Calculated properties

## O vacancy with added 2 H near the interface of SiO2 on Si0.75Ge0.25(110) strained to Si, z = 0.3 Å into amorphous SiO$_{2}$, with z = 0 at interface 1
DFT-HSE06 results
remark: one site in one model; one charge is only metastable; this method missed its lab check
ε(0/-1) − E$_{VBM}$, Si$_{0.75}$Ge$_{0.25}$: 3.67 eV
ε(0/-2) − E$_{VBM}$, Si$_{0.75}$Ge$_{0.25}$: 2.55 eV
ε(-1/-2) − E$_{VBM}$, Si$_{0.75}$Ge$_{0.25}$: 1.43 eV

## interstitial hydrogen close to the interface of a HfO$_{2}$/SiO$_{2}$ bilayer on (001)-oriented Si$_{0.75}$Ge$_{0.25}$ biaxially strained to the Si lattice constant, depth 1.4 Å into a-SiO$_{2}$ above interface 1, the upper Si$_{0.75}$Ge$_{0.25}$(001) face, Si coordination 2 at charge +1 and 1 at charge -1
DFT-HSE06 results
remark: one site in one model; its rebonding leaves an atom further out short of a bond; this method missed its lab check
ε(0/-1) − E$_{VBM}$, Si$_{0.75}$Ge$_{0.25}$: 0.65 eV
distance below the Si$_{0.75}$Ge$_{0.25}$ CBM of the Fermi level at which charge states 0 and -1 have equal formation energy: 0.26 eV
(0/-1) charge transition level above the VBM of amorphous SiO$_{2}$: 4.76 eV
E$_{CBM}$(a-SiO$_{2}$) − ε(0/-1): 2.71 eV
(0/-1) charge transition level above the VBM of amorphous HfO$_{2}$: 4.10 eV
E$_{CBM}$(a-HfO$_{2}$) − ε(0/-1): 1.45 eV